First-principles data

Compound	Space group	Functional	Remark	Result
Bi₃InS₆	Cmc2₁, No. 36	r2SCAN with spin–orbit coupling	The undoped crystal's own electrons and holes change the coefficient by 10 μV/K or more up to 10¹⁸ per cm³ at 900 K, and the second set's often at heavier doping and lower temperature too. Those values hang on the gap, and on giving electrons and holes the same relaxation time. r2SCAN usually makes a gap too narrow. HSE06 gives these bands a gap of 1.46 eV	intrinsic Seebeck coefficient along the a axis at 600 K 309 μV/K; intrinsic Seebeck coefficient along the a axis at 900 K 156 μV/K; intrinsic b-axis thermopower at 600 K -553 μV/K; intrinsic b-axis thermopower at 900 K -344 μV/K; Seebeck tensor component S_cc at 600 K without doping -396 μV/K; Seebeck tensor component S_cc at 900 K without doping -296 μV/K
Be2Ge2AsP3	C2	r2SCAN with spin–orbit coupling	The undoped crystal's own electrons and holes change the coefficient by 10 μV/K or more up to 10¹⁸ per cm³ at 900 K, and the second set's often at heavier doping and lower temperature too. Those values hang on the gap, and on giving electrons and holes the same relaxation time. r2SCAN usually makes a gap too narrow. HSE06 gives these bands a gap of 1.44 eV	intrinsic thermopower at 600 K 73 μV/K; intrinsic thermopower at 900 K 73 μV/K
LiSr₂Ge₃	Fmmm, No. 69	r2SCAN with spin–orbit coupling	The undoped crystal's own electrons and holes change the coefficient by 10 μV/K or more up to 10²⁰ per cm³ at 300 K, up to 10²¹ at 600 K and up to 10²¹ at 900 K, and the second set's often at heavier doping and lower temperature too. Those values, of which some even have their sign reversed, hang on the overlap, and on giving electrons and holes the same relaxation time. r2SCAN can close a real gap. HSE06 gives these bands no gap	Seebeck tensor component S_cc at room temperature without doping -50 μV/K; Seebeck tensor component S_cc at 600 K without doping -99 μV/K; Seebeck tensor component S_cc at 900 K without doping -129 μV/K
LaYCrN₄	P2₁/m, No. 11	r2SCAN with spin–orbit coupling	-	intrinsic thermopower at 900 K -131 μV/K